Crystal	Space group	experiment	Method	Result
3R-CuAlO₂	-	density = 5.104 g/cm³ (rhombohedral, X-ray)	r2SCAN meta-GGA	calculated density 5.14 g/cc; energy relative to competing phases -30 meV atom⁻¹; cohesive energy 5.58 eV/atom
tetragonal Hf₂PdSb₃	P-4m2	-	r2SCAN meta-GGA	calculated density 10.37 g/cc; cohesive energy 4.61 eV/atom; density of states at the Fermi energy 0.45 per eV per atom
LiHS	C2	LiHS (P42/mmc): density = 1.38 g/cm³	r2SCAN meta-GGA	calculated density 1.40 g/cc; energy relative to competing phases -25 meV atom⁻¹; cohesive energy 3.15 eV/atom
tetragonal Tl₅AuI₄	P4/m	-	r2SCAN+rVV10	calculated density 8.42 g/cc; energy relative to competing phases 91 meV atom⁻¹; cohesive energy 2.64 eV/atom
tetragonal YRhIrSi₂	P4/nmm	-	GGA-PBE	calculated density 8.84 g/cc; energy relative to competing phases 5 meV atom⁻¹; cohesive energy 6.38 eV/atom; density of states at the Fermi energy 0.43 per eV per atom
beta-NaAlO₂	-	density = 2.69 g/cm³	r2SCAN meta-GGA	calculated density 2.77 g/cc; energy relative to competing phases -107 meV atom⁻¹; cohesive energy 5.40 eV/atom
rhombohedral ScNbN₂	R-3m	-	r2SCAN meta-GGA	calculated density 6.32 g/cc; cohesive energy 6.74 eV/atom; density of states at the Fermi energy 0.36 per eV per atom
Ta2Co2NiSi	Cmcm	-	r2SCAN meta-GGA	calculated density 12.47 g/cc; energy relative to competing phases 27 meV atom⁻¹; cohesive energy 6.21 eV/atom; density of states at the Fermi energy 0.78 per eV per atom
orthorhombic RbPbCl₃	Pnma	-	r2SCAN+rVV10	calculated density 4.09 g/cc; energy relative to competing phases 27 meV atom⁻¹; cohesive energy 3.37 eV/atom
K2CrP2	Ibam	-	r2SCAN+rVV10	calculated density 2.40 g/cc; energy relative to competing phases 27 meV atom⁻¹; cohesive energy 3.02 eV/atom
monoclinic RhPtBi₃Te	P2₁	-	r2SCAN meta-GGA	calculated density 11.79 g/cc; energy relative to competing phases 35 meV atom⁻¹; cohesive energy 3.69 eV/atom; density of states at the Fermi energy 0.205 per eV per atom
rhombohedral Eu₃(PO₄)₂	R-3m	-	r2SCAN meta-GGA	calculated density 6.47 g/cc; energy relative to competing phases 20 meV atom⁻¹; cohesive energy 5.86 eV/atom
hexagonal K₂TlBi	P6₃/mmc	-	GGA-PBE	calculated density 4.90 g/cc; energy relative to competing phases 27 meV atom⁻¹; cohesive energy 1.84 eV/atom; density of states at the Fermi energy 0.44 per eV per atom
BiTe2Br4	P-1	-	r2SCAN+D4	calculated density 5.18 g/cc; energy relative to competing phases 16 meV atom⁻¹
monoclinic Fe₄VO₈	C2/m	-	r2SCAN+U	calculated density 4.67 g/cc; energy relative to competing phases 97 meV atom⁻¹
Sr2Sb2O2Se3	C2/c	-	r2SCAN meta-GGA	calculated density 5.06 g/cc; energy relative to competing phases -23 meV atom⁻¹; cohesive energy 4.12 eV/atom
orthorhombic Rb₂NaAlAs₂	Ibam	-	GGA-PBE	calculated density 3.42 g/cc; energy relative to competing phases -58 meV atom⁻¹; cohesive energy 2.56 eV/atom
tetragonal CsRhPtAs₂	I-4m2	-	r2SCAN meta-GGA	calculated density 7.71 g/cc; cohesive energy 4.10 eV/atom; density of states at the Fermi energy 0.665 per eV per atom
Cs7Th6Cl31	R-3	-	r2SCAN+rVV10	calculated density 4.37 g/cc; energy relative to competing phases 24 meV atom⁻¹; cohesive energy 4.46 eV/atom
monoclinic OsC₂O₂Cl₂	C2/c	-	r2SCAN+rVV10	calculated density 4.19 g/cc; energy relative to competing phases -34 meV atom⁻¹; cohesive energy 5.49 eV/atom
MgTe	F-43m	MgTe (phase not stated): cohesive energy = 2.86 eV per atom (heats of formation); MgTe (β, wurtzite, P63mc): density = 3.81 g/cm³	r2SCAN meta-GGA	calculated density 3.73 g/cc; energy relative to competing phases -525 meV atom⁻¹; cohesive energy 3.05 eV/atom
rhombohedral Sc₂Cu₂Be₁₅	R-3m	-	GGA-PBE	calculated density 3.12 g/cc; energy relative to competing phases 6 meV atom⁻¹; cohesive energy 3.92 eV/atom; density of states at the Fermi energy 0.38 per eV per atom
LaRh2Ga3	Cmmm	-	GGA-PBE	calculated density 8.39 g/cc; energy relative to competing phases 70 meV atom⁻¹; cohesive energy 4.60 eV/atom; density of states at the Fermi energy 0.55 per eV per atom
Sr2MnO3(OH)	P21	-	r2SCAN+rVV10	calculated density 5.01 g/cc; cohesive energy 5.15 eV/atom
hexagonal Ca₃Bi	P6₃/mmc	-	GGA-PBE	calculated density 4.05 g/cc; energy relative to competing phases 131 meV atom⁻¹; cohesive energy 2.51 eV/atom; density of states at the Fermi energy 0.76 per eV per atom
tetragonal BiOI	P4/nmm	density = 7.92 g/cm³	optB86b-vdW	calculated density 7.89 g/cc; energy relative to competing phases -57 meV atom⁻¹
tetragonal CsY₂Au₂	I4/mmm	-	GGA-PBE	calculated density 5.78 g/cc; energy relative to competing phases 392 meV atom⁻¹; cohesive energy 3.37 eV/atom; density of states at the Fermi energy 1.00 per eV per atom
tetragonal Sr₂GeP₄	P-4c2	-	r2SCAN meta-GGA	calculated density 3.39 g/cc; energy relative to competing phases 243 meV atom⁻¹; cohesive energy 3.61 eV/atom
rhombohedral Ti₂B₂C	R-3m	-	GGA-PBE	calculated density 4.66 g/cc; energy relative to competing phases 7 meV atom⁻¹; cohesive energy 7.15 eV/atom; density of states at the Fermi energy 0.12 per eV per atom
orthorhombic SiH₃I	Cmc2₁	-	r2SCAN+D4	calculated density 2.59 g/cc; energy relative to competing phases 6 meV atom⁻¹
NiAs-type RhBi	-	density = 12.5 g/cm³ (X-ray)	r2SCAN meta-GGA	calculated density 12.32 g/cc; energy relative to competing phases -27 meV atom⁻¹; cohesive energy 4.05 eV/atom; density of states at the Fermi energy 0.59 per eV per atom
orthorhombic NaCuHf₂Se₅	Cmcm	-	r2SCAN+rVV10	calculated density 6.74 g/cc; energy relative to competing phases -4 meV atom⁻¹; cohesive energy 4.91 eV/atom